{"formula": "TiNbSi2As2", "sg": "P4mm, no. 99", "case": "Mo substituting for Ti, 1 in every 4 substituted", "xc": "HSE06", "ΔE_sub [eV]": 0.80}
{"formula": "M-type LuTaO4", "sg": "C2/c, no. 15", "case": "Te substituting for Ta, 1 in every 4 substituted", "xc": "HSE06", "remark": "doubtful", "ΔE_sub [eV]": 8.38}
{"formula": "Rb2Ag4S3", "sg": "C2/m, no. 12", "case": "Se substituting for S (site 2 of 3), 1 in every 12 substituted", "xc": "GGA-PBEsol", "ΔE_sub [eV]": 0.04}
{"formula": "Cu2CdGeSe2Te2", "sg": "Fmm2", "case": "As substituting for Te, 1 in 8", "xc": "r²SCAN", "ΔE_sub [eV]": 0.57}
{"formula": "Sr2SnO4", "sg": "P4_2/ncm, no. 138", "case": "Pb substituting for Sr, 1 in every 8 substituted", "xc": "r²SCAN", "ΔE_sub [eV]": 4.15}
{"formula": "CaNi4B", "sg": "P6/mmm", "case": "Al substituting for B, 1 in 6", "xc": "PET-OMAD-S (machine-learned potential)", "ΔE_sub [eV]": 1.19}
{"formula": "TiRuRhAl", "sg": "F-43m, no. 216", "case": "Zn substituting for Al, 1 in every 8 substituted", "xc": "vdW-DF-cx", "remark": "doubtful: it includes the strain energy of another functional's geometry", "ΔE_sub [eV]": 1.42}
{"formula": "NaTePO5", "sg": "P-1, no. 2", "case": "N substituting for O (site 5 of 5), 1 in every 20 substituted", "xc": "GGA-PBEsol", "ΔE_sub [eV]": 4.65}
{"formula": "Al2SiSe", "sg": "I-42d, no. 122", "case": "P substituting for Si, 1 in every 8 substituted", "xc": "r²SCAN+SOC", "ΔE_sub [eV]": -0.60}
{"formula": "Ge3Bi2Te6", "sg": "Cm, no. 8", "case": "Se substituting for Te (site 4 of 6), 1 in every 18 substituted", "xc": "HSE06", "remark": "doubtful: it includes the strain energy of another functional's geometry", "ΔE_sub [eV]": -0.27}
{"formula": "Pd2MnTe4", "sg": "I4_1/amd, no. 141", "case": "As substituting for Te, 1 in every 16 substituted", "xc": "optB86b-vdW", "remark": "doubtful: it includes the strain energy of another functional's geometry", "ΔE_sub [eV]": 0.38}
{"formula": "Nb5Si3", "sg": "Fmmm, no. 69", "case": "Ga substituting for Nb (site 1 of 3), 1 in every 20 substituted", "xc": "rMS-RPBEl", "remark": "doubtful: it includes the strain energy of another functional's geometry", "ΔE_sub [eV]": 2.00}
{"formula": "Sc5Ga3", "sg": "C2/m, no. 12", "case": "Hf substituting for Sc (site 3 of 4), 1 in every 20 substituted", "xc": "r²SCAN", "ΔE_sub [eV]": 0.31}
{"formula": "In4Al2NP5", "sg": "Pm", "case": "Si substituting for Al (site 2 of 2), 1 in 4", "xc": "GGA-PBEsol", "ΔE_sub [eV]": 1.20}
{"formula": "wurtzite-stannite Cu2ZnGeS4", "sg": "Pmn2_1, no. 31", "case": "As substituting for S (site 1 of 3), 1 in every 16 substituted", "xc": "PET-OMat-S (machine-learned potential)", "ΔE_sub [eV]": 1.32}
{"formula": "scrutinyite (PbO2)", "case": "Ga substituting for Pb, 1 in every 8 substituted", "xc": "r²SCAN+rVV10", "ΔE_sub [eV]": -0.58}